Simulation summary

At the r2SCAN+rVV10 level, a free-standing (110) film of 8 cation layers cut from zinc blende (F-43m) GaN (indices defined for lattice constants 4.5, 4.5, 4.5 Å, nothing adsorbed) (remark: not checked against measurements) shows a mean interplanar spacing of cation planes 1 and 2 over both film surfaces, indexed from each surface inwards of 1.340 Å, a mean interplanar spacing of cation planes 2 and 3 over both film surfaces, indexed from each surface inwards of 1.653 Å, a mean interplanar spacing of cation planes 3 and 4 over both film surfaces, indexed from each surface inwards of 1.568 Å and a mean interplanar spacing of cation planes 4 and 5 over both film surfaces, indexed from each surface inwards of 1.604 Å.
At the r2SCAN+rVV10 level, an isolated slab with 6 metal-atom layers built from bulk P21/c ZrO$_{2}$ in the (010) orientation (O → 2 F substitution, 1 per 27 Å² on each side) (remark: not checked against measurements) shows a mean interplanar spacing of cation planes 1 and 2 over both film surfaces, indexed from each surface inwards of 2.617 Å, a mean interplanar spacing of cation planes 2 and 3 over both film surfaces, indexed from each surface inwards of 2.628 Å and a mean interplanar spacing of cation planes 3 and 4 over both film surfaces, indexed from each surface inwards of 2.614 Å.
At the r2SCAN+rVV10 level, a free-standing α-Al$_{2}$O$_{3}$(11-20) slab (corundum, R-3c) with 4 cation layers (indices defined for lattice constants 4.8, 4.8, 13.0 Å, nothing adsorbed) (remark: not checked against measurements) shows a mean interplanar spacing of cation planes 1 and 2 over both film surfaces, indexed from each surface inwards of 2.357 Å and a mean interplanar spacing of cation planes 2 and 3 over both film surfaces, indexed from each surface inwards of 2.388 Å.
At the r2SCAN+rVV10 level, the 6-cation-layer unsupported (112) slab of anatase TiO$_{2}$ (space group I41/amd) (O → 2 F substitution, 1 per 29 Å² on each side) (remark: not checked against measurements) shows a mean interplanar spacing of cation planes 1 and 2 over both film surfaces, indexed from each surface inwards of 2.321 Å, a mean interplanar spacing of cation planes 2 and 3 over both film surfaces, indexed from each surface inwards of 2.330 Å and a mean interplanar spacing of cation planes 3 and 4 over both film surfaces, indexed from each surface inwards of 2.327 Å.
At the r2SCAN+rVV10 level, an isolated slab with 8 metal-atom layers built from bulk P21/c HfO$_{2}$ in the (110) orientation (with 2 adsorbed H$_{2}$O per face in a 38 Å² surface unit cell) (remark: not checked against measurements) shows a mean interplanar spacing of cation planes 1 and 2 over both film surfaces, indexed from each surface inwards of 1.410 Å, a mean interplanar spacing of cation planes 2 and 3 over both film surfaces, indexed from each surface inwards of 2.153 Å, a mean interplanar spacing of cation planes 3 and 4 over both film surfaces, indexed from each surface inwards of 1.479 Å and a mean interplanar spacing of cation planes 4 and 5 over both film surfaces, indexed from each surface inwards of 2.122 Å.
According to r2SCAN+rVV10, a free-standing (100) film of 6 cation layers cut from antipolar orthorhombic (Pbca) Hf0.5Zr0.5O2 (indexed on a 10.0 × 5.2 × 5.1 Å cell, Hf and Zr in alternate planes, at -1.5% biaxial strain, bare) (remark: not checked against measurements) has a d_1,2 (cation layers numbered from the higher-E$_{vac}$ surface) of 2.612 Å, a d_2,3 (cation layers numbered from the higher-E$_{vac}$ surface) of 2.716 Å, a d_3,4 (cation layers numbered from the higher-E$_{vac}$ surface) of 2.354 Å, a d_4,5 (cation layers numbered from the higher-E$_{vac}$ surface) of 2.726 Å and a d_5,6 (cation layers numbered from the higher-E$_{vac}$ surface) of 2.309 Å.
At the r2SCAN+rVV10 level, a free-standing (0001) film of 4 cation layers cut from hexagonal (P-3m1) La2O3 (indexed on a 3.9 × 3.9 × 6.1 Å cell, at +2% biaxial strain, bare) (remark: not checked against measurements) shows a mean interplanar spacing of cation planes 1 and 2 over both film surfaces, indexed from each surface inwards of 2.888 Å and a mean interplanar spacing of cation planes 2 and 3 over both film surfaces, indexed from each surface inwards of 3.032 Å.
According to r2SCAN+rVV10, an isolated slab of 6 cation layers cut parallel to the (100) plane of β-Ga$_{2}$O$_{3}$ (space group C2/m) (indexing cell: 12.2 × 3.0 × 5.8 Å, in-plane lattice: relaxed, reference area: as cut, surfaces: bare) (remark: not checked against measurements) has a mean interplanar spacing of cation planes 1 and 2 over both film surfaces, indexed from each surface inwards of 2.990 Å, a mean interplanar spacing of cation planes 2 and 3 over both film surfaces, indexed from each surface inwards of 2.984 Å and a mean interplanar spacing of cation planes 3 and 4 over both film surfaces, indexed from each surface inwards of 2.993 Å.
At the r2SCAN+rVV10 level, an isolated MgO(100) slab of 8 cation planes built from the B1 (Fm-3m) phase (adsorbate-free) (remark: not checked against measurements) shows a mean interplanar spacing of cation planes 1 and 2 over both film surfaces, indexed from each surface inwards of 2.070 Å, a mean interplanar spacing of cation planes 2 and 3 over both film surfaces, indexed from each surface inwards of 2.096 Å, a mean interplanar spacing of cation planes 3 and 4 over both film surfaces, indexed from each surface inwards of 2.090 Å and a mean interplanar spacing of cation planes 4 and 5 over both film surfaces, indexed from each surface inwards of 2.091 Å.
According to r2SCAN+rVV10, a free-standing (10-10) film of 4 cation layers cut from wurtzite (P63mc) ZnO (bare) (remark: not checked against measurements) has a mean interplanar spacing of cation planes 1 and 2 over both film surfaces, indexed from each surface inwards of 2.697 Å and a mean interplanar spacing of cation planes 2 and 3 over both film surfaces, indexed from each surface inwards of 2.768 Å.